First-principles data

hybrid DFT (HSE06) run on DyPtSb [F-43m], Se on Sb's site (remark: 4f levels left out) finished: E(0/+1) - E_VBM = 0.77 eV, donor ionization energy (0/+1) = 0.00 eV
r²SCAN with HSE06 band edges run on ordered Mg0.5Zn0.5S [P-4m2], H interstitial defect (H_i) finished: E(-1/+1) - E_VBM = 2.34 eV, E_CBM - E(-1/+1) = 1.47 eV
hybrid DFT (HSE06) run on hexagonal CdTe, Cr substituting for Cd (CrCd) finished: E(0/+1) - E_VBM = 0.04 eV, donor ionization energy (0/+1) = 1.58 eV, acceptor ionization energy (-1/0) = 1.38 eV, E_CBM - E(-1/0) = 0.23 eV; vs experiment: CdTe (F-43m): defect level above the valence band 1.3 eV (for Cr, single acceptor (0/-))
hybrid DFT (HSE06) run on BaCu6Ge2S8 [Pbcm], antisite Cu on the Ge sublattice (CuGe), crystallographic site 4c, frac. coords. [0.01, 0.25, 0] finished: E(0/+1) - E_VBM = 0.04 eV, donor ionization energy (0/+1) = 2.05 eV, acceptor ionization energy (-1/0) = 0.35 eV, E_CBM - E(-1/0) = 1.74 eV, E(-2/-1) - E_VBM = 0.89 eV, E_CBM - E(-2/-1) = 1.20 eV
r²SCAN+rVV10 with HSE06 band edges run on BaAl2Te4 [P4/nbm], K on Ba's site (remark: further charges may be stable) finished: acceptor ionization energy (-1/0) = 0.17 eV, E_CBM - E(-1/0) = 2.08 eV
hybrid DFT (HSE06) run on ZnAl2S4 [Fd-3m], In substituting for Zn (InZn) finished: E(-1/+1) - E_VBM = 3.04 eV, E_CBM - E(-1/+1) = 0.39 eV
r²SCAN with HSE06 band edges run on rutile SnO2, B interstitial defect (B_i) (remark: further charges may be stable) finished: E(+2/+3) - E_VBM = 2.62 eV, E_CBM - E(+2/+3) = 0.22 eV, E_CBM - E(+1/+2) = 0.10 eV, donor ionization energy (0/+1) = 0.02 eV
hybrid DFT (HSE06) run on β-Ga2O3 [C2/m], In on Ga's site next to interstitial O finished: E(0/+1) - E_VBM = 1.46 eV, donor ionization energy (0/+1) = 2.73 eV, E(-2/0) - E_VBM = 3.07 eV, E_CBM - E(-2/0) = 1.11 eV
hybrid DFT (HSE06) run on C7H10N2 [P2_1/c], C vacancy defect (VC), reduced coordinates (0.24, 0.66, 0.52), position 4e (remark: further charges may be stable; From another starting structure this defect rearranged the whole cell, so a lower form exists, its energies are upper limits, and its levels may be wrong) finished: E(0/+1) - E_VBM = 0.28 eV, donor ionization energy (0/+1) = 4.03 eV
DD-RSH-CAM run on Sr2Bi2O7 [Imma], native Bi interstitial (Bi_i) finished: E(+2/+5) - E_VBM = 1.69 eV, E_CBM - E(+2/+5) = 0.96 eV
hybrid DFT (HSE06) run on NaVO2F2 [P2_1], antisite O on the F sublattice (O_F), 2a site at (0.12, 1.0, 0.89) finished: E(+2/+3) - E_VBM = 0.65 eV, E_CBM - E(+2/+3) = 3.21 eV, E(+1/+2) - E_VBM = 0.94 eV, E_CBM - E(+1/+2) = 2.92 eV, E(-1/+1) - E_VBM = 2.19 eV, E_CBM - E(-1/+1) = 1.67 eV
r²SCAN with HSE06 band edges run on alpha-Al2O3 [R-3c], Zn on Al's site (remark: further charges may be stable) finished: acceptor ionization energy (-1/0) = 2.04 eV, E_CBM - E(-1/0) = 6.05 eV